tetragonal NaAlGeO4 (space group I-4) by DFT-r2SCAN → formation energy -2.41 eV/atom
SrSnAs2 (space group C2/c) by r2SCANh → formation energy -0.72 eV/atom
orthorhombic CrCo6Be5 (space group Cmmm) by DFT-r2SCAN → formation energy -0.14 eV/atom
rhombohedral CaAgSnSbO6 (space group R-3) by DFT-r2SCAN → formation energy -1.80 eV/atom
Na2CdSiO4 (space group Pc) by DFT-r2SCAN → formation energy -2.23 eV/atom
tetragonal Ni6AuGe (space group P4/mmm) by DFT-r2SCAN → formation energy -0.04 eV/atom
triclinic Ba11As4Se5 (space group P1) by DFT-r2SCAN → formation energy -1.82 eV/atom
Na3Er2IrS6 (space group C2/m) by DFT-r2SCAN → formation energy -1.65 eV/atom
PtBi2 (space group P31m) by r2SCAN+rVV10 → formation energy -0.22 eV/atom
Pt3ZnGa2 (space group P4/mmm) by DFT-r2SCAN → formation energy -0.55 eV/atom
orthorhombic Gd2Bi4O9 (space group Ibam) by DFT-r2SCAN → formation energy -2.09 eV/atom
cubic Ti5Os8Ge3 (space group Pm-3m) by DFT-r2SCAN → formation energy -0.53 eV/atom
monoclinic TlIn2GaO4(OH)4 (space group P2_1) by HSE06+D3 → formation energy -1.36 eV/atom
BaAgMnAlS4 (space group I-4) by DFT-HSE06 → formation energy -1.34 eV/atom
orthorhombic Rb5Ti3ON5 (space group Ima2) by r2SCANh → formation energy -1.16 eV/atom
orthorhombic La2YAlO6 (space group Cmc2_1) by r2SCAN+rVV10 → formation energy -3.70 eV/atom
EuSc22HfTe12S24 (space group Pmm2) by r2SCANh → formation energy -1.95 eV/atom
orthorhombic Ba3NiO4 (space group Cmcm) by DFT-r2SCAN → formation energy -2.36 eV/atom
Co2PtGe4As2 (space group P21/c) by DFT-r2SCAN → formation energy -0.17 eV/atom
monoclinic Sr2CdMoO6 (space group P2_1/c) by DFT-r2SCAN → formation energy -2.52 eV/atom
tetragonal Hf3Os4Ga2 (space group I4/mmm) by DFT-r2SCAN → formation energy -0.60 eV/atom
Lu2ZrO5 (space group Cmcm) by DFT-r2SCAN → formation energy -3.79 eV/atom
rhombohedral BiAlF6 (space group R-3) by DFT-r2SCAN → formation energy -3.13 eV/atom
ZnMoN2 (space group P63mc) by DFT-r2SCAN → formation energy -0.42 eV/atom
monoclinic Ti2VO6 (space group C2/m) by r2SCAN+rVV10 → formation energy -3.11 eV/atom
trigonal KSc28As24Te8 (space group P-3m1) by r2SCAN+rVV10 → formation energy -1.51 eV/atom
Ca4SiS2 (space group Cmcm) by DFT-r2SCAN → formation energy -1.52 eV/atom
orthorhombic Cs2TeS2 (space group Cmc2_1) by r2SCAN+rVV10 → formation energy -1.04 eV/atom
Na2Sr3LaCuZn4Si5 (space group R3m) by r2SCAN+rVV10 → formation energy -0.43 eV/atom
Zn16Ge15BiSb31Se (space group P1) by HSEsol → formation energy -0.05 eV/atom
orthorhombic Cs7CuPt4Br8Cl16 (space group Cmm2) by HSEsol → formation energy -1.23 eV/atom
tetragonal Mg2VF6 (space group P4_2/mnm) by r2SCAN+U → formation energy -3.56 eV/atom